formula & space group & case & theory & result \\
\hline
Ti2V3Al & Amm2 & - & r²SCAN & mean Ti–neighbor distance (8 nearest neighbors) 2.711 Å \\
W2Si & I4/mcm & gallium incorporated on the silicon sublattice, 1 of 8 replaced & HSE & density of electronic states g(E) within roughly 0.4 eV on either side of the Fermi level 0.462 states/eV per atom \\
NaLiPbGeCl6 & R3 & - & GGA-PBEsol & static εr 18 \\
Zr2Ge & P4/nmm & - & GGA-PBEsol & bulk modulus B 125 GPa \\